DFT results

Ta3LuO9 (space group P2_1/m)
functional: r²SCAN
density-of-states mass of conduction electrons: 1.5 mₑ
effective density of states for electrons at room temperature: 4.5e+19 cm⁻³
gap to the next-higher conduction band: 0.11 eV
hole mass: 2.7 mₑ
density-of-states mass md* for holes: 6.2 mₑ
effective density of states in the valence band at room temperature: 3.9e+20 cm⁻³

FeBa2TeO6 (space group I4/mmm)
functional: r²SCAN+U
density-of-states mass of conduction electrons: 0.34 mₑ
effective density of states for electrons at room temperature: 5e+18 cm⁻³
splitting between the lowest CB and the next like-spin CB: 1.38 eV
hole mass: 3.5 mₑ
density-of-states mass md* for holes: 5.1 mₑ
effective density of states in the valence band at room temperature: 2.9e+20 cm⁻³

Tl2MnTe3O12 (space group R-3m)
functional: r²SCAN
density-of-states mass of conduction electrons: 2.4 mₑ
effective density of states for electrons at room temperature: 9.5e+19 cm⁻³
splitting between the lowest CB and the next like-spin CB: 0.52 eV
hole mass: 4.7 mₑ
density-of-states mass md* for holes: 7.8 mₑ
effective density of states in the valence band at room temperature: 5.5e+20 cm⁻³

BiAgBa2O6 (space group C2/m)
functional: r²SCAN
density-of-states mass of conduction electrons: 2.5 mₑ
effective density of states for electrons at room temperature: 9.9e+19 cm⁻³
gap to the next-higher conduction band: 2.61 eV
hole mass: 1.8 mₑ
density-of-states mass md* for holes: 2.5 mₑ
effective density of states in the valence band at room temperature: 9.9e+19 cm⁻³